Calculated properties

r²SCAN predicts that MnCo2Zn4 (R-3m) has a lowest zone-centre optic mode frequency (negative when imaginary) of 109.4 cm^-1.

r2SCAN+D3(BJ) predicts that BiSb3S4Te2 (Cm) (uniaxial strain ∥ [010]: -2%) has a lowest zone-centre optic mode frequency (negative when imaginary) of 41.68 cm^-1.

HSE predicts that Ag5Sn (P-62m) ((0001) in-plane biaxial strain of +2%, no out-of-plane cell relaxation) has a lowest zone-centre optic mode frequency (negative when imaginary) of 61.56 cm^-1.

rev-vdW-DF2 predicts that NbAs (I4_1md) has a lowest zone-centre optic mode frequency (negative when imaginary) of 143.9 cm^-1.

vdW-DF-cx gives CsOsF6 (R-3) a lowest zone-centre optic mode frequency (negative when imaginary) of 60.67 cm^-1.

HSE predicts that InAl3Sb2P2 (P3m1) (uniaxial strain ∥ [1-100]: +1.5%) has a lowest zone-centre optic mode frequency (negative when imaginary) of 42.85 cm^-1.

HSE gives BeCu2SiTe4 (I-42m) a lowest zone-centre optic mode frequency (negative when imaginary) of 68.99 cm^-1.

PET-OMat-S (machine-learned potential) predicts that Ca2Ge (Fm-3m) has a lowest zone-centre optic mode frequency (negative when imaginary) of 152.1 cm^-1, a κl,avg (300 K) of 4.654 W m-1 K-1 and an isotopically pure lattice thermal conductivity κ_pure at 300 K, averaged over x, y and z of 4.780 W m-1 K-1.

r²SCAN predicts that In2AlP2Sb (P3m1) has a lowest zone-centre optic mode frequency (negative when imaginary) of 40.62 cm^-1.

PET-OMAD-S (machine-learned potential) predicts that InGa3P3Bi (R3m) has a lowest zone-centre optic mode frequency (negative when imaginary) of 33.00 cm^-1.

r2SCAN+D3(BJ) predicts that LiCuHfBr6 (R3) (shear strain of +0.75% between the [1-100] and [0001] directions) has a lowest zone-centre optic mode frequency (negative when imaginary) of 49.47 cm^-1.

PET-OMAD-S (machine-learned potential) predicts that CuNb2S5O (P1) (+4.5% uniaxial strain along [010]) has a lowest zone-centre optic mode frequency (negative when imaginary) of 86.88 cm^-1.

rVV10 predicts that BaBi2S4 (R-3m) has a lowest zone-centre optic mode frequency (negative when imaginary) of 27.02 cm^-1.

rVV10 gives LaBrI2 (Cmcm) (under biaxial strain of -1.5% in the (010) plane) a lowest zone-centre optic mode frequency (negative when imaginary) of 48.35 cm^-1.

GAM predicts that Na2CN2 (C2/m) has a lowest zone-centre optic mode frequency (negative when imaginary) of 116.5 cm^-1, a ⟨ε∞⟩ of 2.595 and an orientationally averaged refractive index in the long-wavelength limit of 1.611.

GGA-PBEsol predicts that V2NiPd5 (I4/mmm) has a lowest zone-centre optic mode frequency (negative when imaginary) of 55.10 cm^-1.

PET-OMat-S (machine-learned potential) gives AgIr7 (P4/mmm) (-1% biaxial strain in the (110) plane) a lowest zone-centre optic mode frequency (negative when imaginary) of 50.05 cm^-1.

GGA-PBEsol gives KCuO (I4/mmm) a lowest zone-centre optic mode frequency (negative when imaginary) of 59.12 cm^-1, a κl,avg (300 K) of 2.397 W m-1 K-1, a lattice thermal conductivity perpendicular to the c axis at 300 K of 2.362 W m-1 K-1, a lattice thermal conductivity κL along c at 300 K of 2.467 W m-1 K-1 and an isotopically pure lattice thermal conductivity κ_pure at 300 K, averaged over x, y and z of 2.408 W m-1 K-1.

r2SCAN+D3(BJ) predicts that CaGeO3 perovskite (Pnma) (under biaxial strain of -0.75% in the (100) plane) has a lowest zone-centre optic mode frequency (negative when imaginary) of 153.5 cm^-1, a ⟨ε∞⟩ of 4.019 and an orientationally averaged refractive index in the long-wavelength limit of 2.005.

PET-OMat-S (machine-learned potential) predicts that Cd6S5Te (Cm) has a lowest zone-centre optic mode frequency (negative when imaginary) of 25.69 cm^-1.

PET-OMAD-S (machine-learned potential) predicts that V4Mo (R-3m) has a lowest zone-centre optic mode frequency (negative when imaginary) of 172.9 cm^-1.

SevenNet-l3i5 (machine-learned potential) predicts that La2Cu3Si (Pmm2) has a lowest zone-centre optic mode frequency (negative when imaginary) of 67.66 cm^-1.

r²SCAN predicts that ScAlN2 (Pmm2) has a lowest zone-centre optic mode frequency (negative when imaginary) of 122.3 cm^-1.

DFT-LDA predicts that beta-Sn (I4_1/amd) (uniaxial [001] strain of +1%, laterally clamped) has a lowest zone-centre optic mode frequency (negative when imaginary) of 48.81 cm^-1.

HSE predicts that BaLu2As2 (I4/mmm) has a lowest zone-centre optic mode frequency (negative when imaginary) of 38.74 cm^-1.

PBEsol+D3 gives Al2C (P63/mmc) a lowest zone-centre optic mode frequency (negative when imaginary) of 70.34 cm^-1.

r²SCAN gives delta-Pd2Al3 a lowest zone-centre optic mode frequency (negative when imaginary) of 148.5 cm^-1.

GGA-PBEsol gives WMoRuNi (Pmmm) a lowest zone-centre optic mode frequency (negative when imaginary) of 127.8 cm^-1, an EPC constant λ of 0.495 and a 300 K electron mean free path of 7.254 nm.

GGA-PBEsol gives InGa4Al3N8 (R3m) a lowest zone-centre optic mode frequency (negative when imaginary) of 53.65 cm^-1.

SevenNet-l3i5 (machine-learned potential) gives MgAg2SnTe4 (P-42m) a lowest zone-centre optic mode frequency (negative when imaginary) of 14.77 cm^-1.

MACE-MPA-0 (machine-learned potential) gives IrRuGe4 (P4/mmm) a lowest zone-centre optic mode frequency (negative when imaginary) of 61.52 cm^-1.

r²SCAN gives Li2Ga2Se3Te (C2) a lowest zone-centre optic mode frequency (negative when imaginary) of 67.51 cm^-1, a ⟨ε∞⟩ of 5.721 and an orientationally averaged refractive index in the long-wavelength limit of 2.392.